DFT results

hybrid DFT (HSE06) predicts that interstitial gold (Au_i) in zinc-blende GaAs has a distance from the Au atom to its nearest neighbour, Ga (charge +1) of 2.52 Å and a distance from the Au atom to its nearest neighbour, As (charge -1) of 2.39 Å.